DFT results

compound  symmetry  system  theory  remark  result  experiment
Al6CuPt3  P3m1  -  DFT (PBEsol)  -  wavenumber of the lowest-lying optical phonon at the Brillouin zone centre (negative if imaginary) 64.88 cm⁻¹  -
Ni2RhRu  I-4m2  -  hybrid DFT (HSE06)  doubtful: it includes the strain energy of another functional's geometry  formation enthalpy 0.16 eV per atom  -
Pb5S2SeSnTe3  Pm  -  DFT (r2SCAN)  -  direction-averaged hole mass m_h (harmonic mean) 0.126 m_0; alloy formation enthalpy from the Pm parent compounds SnPb5SeTe5 and SnPb5SeS5 36.85 meV per atom  -
AlFrGe(101) surface  P4/nmm  7.9 Å film  DFT (PBEsol)  -  E_vac − E_F 1.96 eV  -
CaGeO3  C2/c  (001) surface, 10.7 Å film  revTPSS  -  ionization potential 5.64 eV  -
Ti2Pd2GaBi  I-42d  -  DFT (r2SCAN)  -  mean atomic volume 19.2 Å³/atom  -
Sc2BiO2  I4/mmm  (101) surface, 10.5 Å film  DFT (LDA)  doubtful  electronic density of states near the Fermi level (within about 0.2 eV) 0.108 states/eV per atom  -
CrGaAl2  I4/mmm  -  hybrid DFT (HSE06)  -  electronic density of states near the Fermi level (within about 0.4 eV) 0.237 states/eV per atom; largest single-site spin moment (m_max) 3.464 μ_B  -
Fe2Ni7Pt5  P4/mmm  -  TM  -  electronic density of states near the Fermi level (within about 0.4 eV) 1.126 states/eV per atom; spin polarization near E_F -49.26 %; largest single-site spin moment (m_max) 2.838 μ_B  -
Al2Fe  P4/mmm  Ru dopant on a Fe site (RuFe), 1 in 8  MACE-MPA-0 (machine-learned potential)  -  ΔE_sub -0.60 eV  -
ClErS  Pmmn  -  BEEF-vdW  -  magnetization M 1.00 μB/atom  -
Sc12In3Sn  P4/mmm  Ga substituting for In (site 1 of 2), 1 in 6  hybrid DFT (HSE06)  doubtful: the average over energy may be far from the value at the Fermi level itself, and can even change the other way  electronic density of states near the Fermi level (within about 0.4 eV) 1.251 states/eV per atom  -
PPt6Y2(0001) surface  R-3m  5.7 Å film  DFT (PBEsol)  doubtful  E_vac − E_F 5.00 eV  -
CsCOF3  P21/c  Al substituting for C, 12.5% Al  r2SCAN+D4  -  calculated largest gap near E_F 5.016 eV; calculated ε(lowest unoccupied) − ε(highest occupied) 1.759 eV  -
Ge3Si11  Cm  -  GFN1-xTB (tight binding)  -  Voigt–Reuss–Hill shear modulus 43.58 GPa; E_Hill 111.1 GPa; Hill-averaged Poisson ratio 0.275; estimated Vickers hardness (empirical correlation) 6.580 GPa  -
Bi2O6Sr  P-31m  Mg dopant on a Bi site (MgBi), 1 in 6  SCAN+rVV10  -  total magnetic moment per cell 3 μ_B; largest single-site spin moment (m_max) 0.422 μ_B  -
Ga8Sn  I4/mmm  -  SevenNet-0 (machine-learned potential)  -  formation enthalpy 0.03 eV per atom  -
As4In6NP  Pm  neutral In-site vacancy (VIn) (site 1 of 6), 24-atom cell  hybrid DFT (HSE06)  doubtful: the moment doesn't fit the electron count, so bands are partly filled on this k-mesh  calculated ε(lowest unoccupied) − ε(highest occupied) 0.000 eV; total magnetic moment per cell 0.752 μ_B; largest single-site spin moment (m_max) 0.276 μ_B  -
rhombohedral Bi2Te3  R-3m  2D sheet, 1 layer  r2SCAN+D3(BJ)  -  ionization potential 5.61 eV  Bi2Te3 (R-3m): ionisation energy 5.3 eV (photoemission threshold)
BaH2O7Br2  C2/c  neutral O interstitial, 24-atom cell, from the pure elements  hybrid DFT (HSE06)  doubtful  defect formation energy 1.19 eV  -
CCo2MgRh  Pmmm  Li dopant on a Mg site (LiMg), 1 in 6  PBEsol+DMFT  -  largest screened d-shell local moment in the paramagnetic phase 0.595 μ_B; maximum equal-time d-shell moment 1.499 μ_B  -
AgHfZr(110) surface  P4/mmm  9.0 Å film  DFT (PBEsol)  -  E_vac − E_F 3.82 eV  -
Pt6SiY2(0001) surface  R-3m  5.8 Å film  hybrid DFT (HSE06)  doubtful: it includes the strain energy of another functional's geometry  surface formation energy 1.01 J/m²  -
AlRu2Sc3(101) surface  P4/mmm  12.3 Å film  PET-MAD-S 1.6 (machine-learned potential)  -  surface formation energy 2.17 J/m²  -